With r2SCAN meta-GGA, we obtain for LaBiSnO₆ in #163 a band gap pressure coefficient of 34.6 meV/GPa, a theoretical hydrostatic deformation potential of the gap (dE_g/dlnV) of -4.25 eV and a bulk modulus of 123 GPa. Calculations on Ba₂VO(PO₄)₂ in #15 with r2SCAN+U yield a band gap pressure coefficient of 12.5 meV/GPa, a theoretical hydrostatic deformation potential of the gap (dE_g/dlnV) of -0.70 eV, a theoretical hydrostatic deformation potential of the lowest direct gap (dE/d ln V) of -0.79 eV, a logarithmic volume derivative of the magnetic moment of 0.09 and a bulk modulus of 56.0 GPa. With r2SCAN+U+rVV10, we obtain for TiGeO₃ in #87 a band gap pressure coefficient of -73.0 meV/GPa, a theoretical hydrostatic deformation potential of the gap (dE_g/dlnV) of 2.82 eV, a theoretical hydrostatic deformation potential of the lowest direct gap (dE/d ln V) of 2.82 eV and a bulk modulus of 38.6 GPa. Calculations on RbSr(CO₃)F in #187 with r2SCAN meta-GGA yield a band gap pressure coefficient of 58.6 meV/GPa, a theoretical hydrostatic deformation potential of the gap (dE_g/dlnV) of -2.91 eV, a theoretical hydrostatic deformation potential of the lowest direct gap (dE/d ln V) of -2.91 eV and a bulk modulus of 49.5 GPa. With r2SCAN meta-GGA, we obtain for K₃CaHAs₂O₈ in #12 a band gap pressure coefficient of 80.1 meV/GPa, a theoretical hydrostatic deformation potential of the gap (dE_g/dlnV) of -4.20 eV, a theoretical hydrostatic deformation potential of the lowest direct gap (dE/d ln V) of -4.20 eV and a bulk modulus of 52.4 GPa. With r2SCAN meta-GGA, we obtain for KSbF₄ in #59 a band gap pressure coefficient of -35.4 meV/GPa, a theoretical hydrostatic deformation potential of the gap (dE_g/dlnV) of 0.71 eV, a theoretical hydrostatic deformation potential of the lowest direct gap (dE/d ln V) of 1.73 eV and a bulk modulus of 20.1 GPa. With r2SCAN+rVV10, we obtain for ZnSb₂F₁₂ (zinc hexafluoroantimonate) in #2 a band gap pressure coefficient of 18.2 meV/GPa, a theoretical hydrostatic deformation potential of the gap (dE_g/dlnV) of -0.51 eV, a theoretical hydrostatic deformation potential of the lowest direct gap (dE/d ln V) of -0.63 eV and a bulk modulus of 28.2 GPa. With r2SCAN meta-GGA, we obtain for Na₂BeF₄ (sodium tetrafluoroberyllate) in #14 a band gap pressure coefficient of 108 meV/GPa, a theoretical hydrostatic deformation potential of the gap (dE_g/dlnV) of -4.46 eV, a theoretical hydrostatic deformation potential of the lowest direct gap (dE/d ln V) of -4.46 eV and a bulk modulus of 41.4 GPa. Calculations on Fe₂P₂O₇ (ferrous pyrophosphate) in #14 with r2SCAN+U yield a band gap pressure coefficient of -18.3 meV/GPa, a theoretical hydrostatic deformation potential of the gap (dE_g/dlnV) of 1.72 eV, a theoretical hydrostatic deformation potential of the lowest direct gap (dE/d ln V) of 1.49 eV, a logarithmic volume derivative of the magnetic moment of 0.04 and a bulk modulus of 94.0 GPa. Calculations on Tb₇CoI₁₂ in #148 with r2SCAN+rVV10 (remark: 4f levels left out) yield a band gap pressure coefficient of -123 meV/GPa, a theoretical hydrostatic deformation potential of the gap (dE_g/dlnV) of 2.66 eV, a theoretical hydrostatic deformation potential of the lowest direct gap (dE/d ln V) of 2.48 eV and a bulk modulus of 21.6 GPa. With r2SCAN meta-GGA, we obtain for YGe₂NbO₈ in #119 a band gap pressure coefficient of 26.9 meV/GPa, a theoretical hydrostatic deformation potential of the gap (dE_g/dlnV) of -5.25 eV, a theoretical hydrostatic deformation potential of the lowest direct gap (dE/d ln V) of -5.92 eV and a bulk modulus of 195 GPa. Calculations on Na₂Ga₂GeS₆ in #43 with r2SCAN meta-GGA yield a band gap pressure coefficient of 74.4 meV/GPa, a theoretical hydrostatic deformation potential of the gap (dE_g/dlnV) of -2.01 eV, a theoretical hydrostatic deformation potential of the lowest direct gap (dE/d ln V) of -2.01 eV and a bulk modulus of 27.1 GPa. With r2SCAN+rVV10, we obtain for Y₄Bi₂S₉ in #165 a band gap pressure coefficient of -29.1 meV/GPa, a theoretical hydrostatic deformation potential of the gap (dE_g/dlnV) of 2.12 eV, a theoretical hydrostatic deformation potential of the lowest direct gap (dE/d ln V) of 1.80 eV and a bulk modulus of 72.9 GPa. With r2SCAN+rVV10, we obtain for C7H7CuNO6 in C2/c a band gap pressure coefficient of 43.3 meV/GPa, a theoretical hydrostatic deformation potential of the gap (dE_g/dlnV) of -1.10 eV, a theoretical hydrostatic deformation potential of the lowest direct gap (dE/d ln V) of -1.10 eV, a logarithmic volume derivative of the magnetic moment of 0.03 and a bulk modulus of 25.5 GPa. Calculations on C₂HAgN₄O₂ in #14 with r2SCAN+rVV10 yield a band gap pressure coefficient of -0.3 meV/GPa, a theoretical hydrostatic deformation potential of the gap (dE_g/dlnV) of 0.01 eV, a theoretical hydrostatic deformation potential of the lowest direct gap (dE/d ln V) of -0.06 eV and a bulk modulus of 23.8 GPa. Calculations on SrZn₂As₂ in #139 with r2SCAN meta-GGA yield a band gap pressure coefficient of -37.2 meV/GPa, a theoretical hydrostatic deformation potential of the gap (dE_g/dlnV) of 2.11 eV, a theoretical hydrostatic deformation potential of the lowest direct gap (dE/d ln V) of 0.16 eV and a bulk modulus of 56.5 GPa. With r2SCAN+U, we obtain for ilmenite NiTiO3 in R-3 a band gap pressure coefficient of -5.8 meV/GPa, a theoretical hydrostatic deformation potential of the gap (dE_g/dlnV) of 1.15 eV, a theoretical hydrostatic deformation potential of the lowest direct gap (dE/d ln V) of 1.21 eV, a logarithmic volume derivative of the magnetic moment of 0.06 and a bulk modulus of 199 GPa. With r2SCAN+rVV10, we obtain for Ca₂SnSe₄ in #62 a band gap pressure coefficient of -30.4 meV/GPa, a theoretical hydrostatic deformation potential of the gap (dE_g/dlnV) of 1.12 eV, a theoretical hydrostatic deformation potential of the lowest direct gap (dE/d ln V) of 0.27 eV and a bulk modulus of 36.7 GPa. Calculations on Ga₂CrSbO₈ in #65 with r2SCAN+U yield a band gap pressure coefficient of 11.0 meV/GPa, a theoretical hydrostatic deformation potential of the gap (dE_g/dlnV) of -2.39 eV, a theoretical hydrostatic deformation potential of the lowest direct gap (dE/d ln V) of -3.21 eV, a logarithmic volume derivative of the magnetic moment of 1.82 and a bulk modulus of 216 GPa. Calculations on C₁₇H₁₃FO₂ in #2 with r2SCAN+rVV10 yield a band gap pressure coefficient of -119 meV/GPa, a theoretical hydrostatic deformation potential of the gap (dE_g/dlnV) of 1.49 eV, a theoretical hydrostatic deformation potential of the lowest direct gap (dE/d ln V) of 1.24 eV and a bulk modulus of 12.5 GPa. Calculations on Mg2SbO2(AsO4) in Cmcm with r2SCAN meta-GGA yield a band gap pressure coefficient of 15.4 meV/GPa, a theoretical hydrostatic deformation potential of the gap (dE_g/dlnV) of -1.30 eV, a theoretical hydrostatic deformation potential of the lowest direct gap (dE/d ln V) of -1.37 eV and a bulk modulus of 84.4 GPa. With r2SCAN meta-GGA, we obtain for Ag₃RuO₄ in #91 a band gap pressure coefficient of -22.2 meV/GPa, a theoretical hydrostatic deformation potential of the gap (dE_g/dlnV) of 2.19 eV, a theoretical hydrostatic deformation potential of the lowest direct gap (dE/d ln V) of 2.75 eV, a logarithmic volume derivative of the magnetic moment of 0.18 and a bulk modulus of 98.9 GPa. With r2SCAN+rVV10, we obtain for CuAt in #87 a band gap pressure coefficient of -3.1 meV/GPa, a theoretical hydrostatic deformation potential of the gap (dE_g/dlnV) of 0.04 eV, a theoretical hydrostatic deformation potential of the lowest direct gap (dE/d ln V) of 1.10 eV and a bulk modulus of 14.4 GPa. With r2SCAN+rVV10, we obtain for C₂₂H₃₄Cu₂I₂O₄S₄ in #12 a band gap pressure coefficient of 22.7 meV/GPa, a theoretical hydrostatic deformation potential of the gap (dE_g/dlnV) of -0.31 eV, a theoretical hydrostatic deformation potential of the lowest direct gap (dE/d ln V) of -0.82 eV and a bulk modulus of 13.6 GPa. Calculations on cubic perovskite praseodymium aluminate with r2SCAN meta-GGA (remark: 4f levels left out) yield a band gap pressure coefficient of 6.5 meV/GPa, a theoretical hydrostatic deformation potential of the gap (dE_g/dlnV) of -1.41 eV, a theoretical hydrostatic deformation potential of the lowest direct gap (dE/d ln V) of -0.90 eV and a bulk modulus of 217 GPa. With r2SCAN meta-GGA, we obtain for LaAgO₂ in #166 a band gap pressure coefficient of 29.9 meV/GPa, a theoretical hydrostatic deformation potential of the gap (dE_g/dlnV) of -2.94 eV, a theoretical hydrostatic deformation potential of the lowest direct gap (dE/d ln V) of 0.95 eV and a bulk modulus of 98.4 GPa. With r2SCAN meta-GGA, we obtain for Sr₃MgTa₂O₉ (strontium magnesium tantalate) in #164 a band gap pressure coefficient of 6.0 meV/GPa, a theoretical hydrostatic deformation potential of the gap (dE_g/dlnV) of -0.93 eV, a theoretical hydrostatic deformation potential of the lowest direct gap (dE/d ln V) of -1.40 eV and a bulk modulus of 155 GPa. With r2SCAN meta-GGA, we obtain for Ti2NiRuSb2 in I-42d a band gap pressure coefficient of -1.9 meV/GPa, a theoretical hydrostatic deformation potential of the gap (dE_g/dlnV) of 0.28 eV, a theoretical hydrostatic deformation potential of the lowest direct gap (dE/d ln V) of 0.15 eV and a bulk modulus of 148 GPa. Calculations on Ba₅V₃O₁₂F in #176 with r2SCAN meta-GGA yield a band gap pressure coefficient of 10.3 meV/GPa, a theoretical hydrostatic deformation potential of the gap (dE_g/dlnV) of -0.67 eV, a theoretical hydrostatic deformation potential of the lowest direct gap (dE/d ln V) of -0.91 eV and a bulk modulus of 65.6 GPa. Calculations on Tl₂AgTaS₄ in #14 with r2SCAN+rVV10 yield a band gap pressure coefficient of -69.4 meV/GPa, a theoretical hydrostatic deformation potential of the gap (dE_g/dlnV) of 2.12 eV, a theoretical hydrostatic deformation potential of the lowest direct gap (dE/d ln V) of 1.98 eV and a bulk modulus of 30.6 GPa. Calculations on Y₄Ti₃GeO₁₄ in #166 with r2SCAN meta-GGA yield a band gap pressure coefficient of 9.6 meV/GPa, a theoretical hydrostatic deformation potential of the gap (dE_g/dlnV) of -1.99 eV, a theoretical hydrostatic deformation potential of the lowest direct gap (dE/d ln V) of -1.68 eV and a bulk modulus of 207 GPa. Calculations on BaAg₂CuF₆ in #14 with r2SCAN meta-GGA yield a band gap pressure coefficient of 1.5 meV/GPa, a theoretical hydrostatic deformation potential of the gap (dE_g/dlnV) of -0.08 eV, a logarithmic volume derivative of the magnetic moment of 0.09 and a bulk modulus of 54.9 GPa.